DFT results

Formula & Symmetry & Theory & Remark & Energy relative to the fluorite phase [meV per atom] \\
\hline
hafnia & #137 & DFT (PBEsol) & - & -23.01 \\
rutile-type zirconium dioxide & - & WC & doubtful: it includes the strain energy of another functional's geometry & 30.21 \\